Simulation summary

* bare (001) surface of C54-TiSi2, surface Ti atom (bonded to 8 Si, and to S of the adsorbate; level with the adsorbate-free surface's top heavy atom) beside intact adsorbed H2S, coverage 0.64 per nm²: r²SCAN ΔSCF on r²SCAN+rVV10 geometries (remark: its lab check passed, but had no case like this; the thin slab distorts; the surface is metastable, as it has a lower form; at best metastable, as a reacted form is lower) core-level Ti 2p3/2 binding-energy shift (relative to the substrate's own line) 0.50 eV, initial-state part of the Ti 2p3/2 shift (relative to the substrate's own line) 0.84 eV, final-state (screening) part of the Ti 2p3/2 shift (relative to the substrate's own line) -0.34 eV
* pristine TiN (100) facet, surface Ti atom (bonded to 5 N, and to O of the adsorbate; level with the adsorbate-free surface's top heavy atom; one of 2 alike) beside reacted EtCOOH (split into C3H5O2 (on Ti) and H (on Ti)), coverage 0.86 per nm²: r²SCAN ΔSCF on r²SCAN+rVV10 geometries (remark: its lab check passed, but had no case like this; other products may be lower) core-level Ti 2p3/2 binding-energy shift (relative to the substrate's own line) 0.41 eV, initial-state part of the Ti 2p3/2 shift (relative to the substrate's own line) 0.49 eV, final-state (screening) part of the Ti 2p3/2 shift (relative to the substrate's own line) -0.08 eV